DFT results

| formula | symmetry | case | theory | remark | result |
|---|---|---|---|---|---|
| thortveitite-type Mg2P2O7 | - | n-type conduction | HSE06 with spin–orbit coupling | - | Seebeck coefficient at 900 K (doping 1e+18 per cm³) -539 μV/K; Seebeck coefficient at 900 K (doping 1e+19 per cm³) -342 μV/K; Seebeck coefficient at 900 K (doping 1e+20 per cm³) -159 μV/K |
| YRhGe2 | Immm | holes | r2SCAN with spin–orbit coupling | The undoped crystal's own electrons and holes change the coefficient by 10 μV/K or more up to 10²¹ per cm³ at 300 K, up to 10²¹ at 600 K and up to 10²¹ at 900 K, and the second set's often at heavier doping and lower temperature too. Those values, of which some even have their sign reversed, hang on the overlap, and on giving electrons and holes the same relaxation time | Seebeck coefficient at 900 K (doping 1e+18 per cm³) -7 μV/K; Seebeck coefficient at 900 K (doping 1e+19 per cm³) -7 μV/K; Seebeck coefficient at 900 K (doping 1e+20 per cm³) -7 μV/K; Seebeck coefficient at 900 K (doping 1e+21 per cm³) -5 μV/K |
| C8H8Cl2N4Zn | Ccce | electrons | r2SCAN with spin–orbit coupling | - | Seebeck coefficient at 900 K (doping 1e+18 per cm³) -764 μV/K; Seebeck coefficient at 900 K (doping 1e+19 per cm³) -565 μV/K; Seebeck coefficient at 900 K (doping 1e+20 per cm³) -367 μV/K; Seebeck coefficient at 900 K (doping 1e+21 per cm³) -168 μV/K |
| monoclinic YCl3 | C2/m, no. 12 | valence-band holes | HSE06 with spin–orbit coupling | - | Seebeck coefficient at 900 K (doping 1e+18 per cm³) 767 μV/K; Seebeck coefficient at 900 K (doping 1e+19 per cm³) 568 μV/K; Seebeck coefficient at 900 K (doping 1e+20 per cm³) 371 μV/K; Seebeck coefficient at 900 K (doping 1e+21 per cm³) 185 μV/K |
| SrCaSb | I4/mmm | holes | HSE06 with spin–orbit coupling | - | Seebeck coefficient at 900 K (doping 1e+18 per cm³) -311 μV/K; Seebeck coefficient at 900 K (doping 1e+19 per cm³) -175 μV/K; Seebeck coefficient at 900 K (doping 1e+20 per cm³) 304 μV/K; Seebeck coefficient at 900 K (doping 1e+21 per cm³) 150 μV/K |
| tetragonal ordered Hg0.5Zn0.5Se | P-4m2, no. 115 | valence-band holes | r2SCAN with spin–orbit coupling | The undoped crystal's own electrons and holes change the coefficient by 10 μV/K or more up to 10¹⁸ per cm³ at 600 K and up to 10¹⁹ at 900 K, and the second set's often at heavier doping and lower temperature too. Those values, of which some even have their sign reversed, hang on the gap, and on giving electrons and holes the same relaxation time. r2SCAN usually makes a gap too narrow. HSE06 gives these bands a gap of 0.79 eV | Seebeck coefficient at 900 K (doping 1e+18 per cm³) -125 μV/K; Seebeck coefficient at 900 K (doping 1e+19 per cm³) 258 μV/K; Seebeck coefficient at 900 K (doping 1e+20 per cm³) 270 μV/K; Seebeck coefficient at 900 K (doping 1e+21 per cm³) 126 μV/K |
| orthorhombic Rb2Be2Si2O7 | Pnn2, no. 34 | valence-band holes | r2SCAN with spin–orbit coupling | - | Seebeck coefficient at 900 K (doping 1e+18 per cm³) 816 μV/K; Seebeck coefficient at 900 K (doping 1e+19 per cm³) 618 μV/K; Seebeck coefficient at 900 K (doping 1e+20 per cm³) 420 μV/K; Seebeck coefficient at 900 K (doping 1e+21 per cm³) 227 μV/K |
| 8H-SiC | P63mc | electrons | r2SCAN with spin–orbit coupling | - | Seebeck coefficient at 900 K (doping 1e+18 per cm³) -636 μV/K; Seebeck coefficient at 900 K (doping 1e+19 per cm³) -439 μV/K; Seebeck coefficient at 900 K (doping 1e+20 per cm³) -247 μV/K; Seebeck coefficient at 900 K (doping 1e+21 per cm³) -84 μV/K |